Formula	Symmetry	System	Method	Remark	log10 of the sulfur solubility (atoms per host atom) at 100 °C	log10 of the sulfur solubility (atoms per host atom) at 400 °C	log10 of the sulfur solubility (atoms per host atom) at 800 °C
RhSi	Pnma	interstitial S, under 1 bar of S2, if no compound forms	RPBE on rescaled r2SCAN geometries	not checked against measurements	-49.2	-29.8	-20.7
WSi2 (tungsten disilicide)	#139	S(i) center, in equilibrium with H2S and H2 at 1 bar each, compound phases excluded	r2SCAN+rVV10 on rescaled r2SCAN geometries	not checked against measurements	-100.9	-57.3	-36.9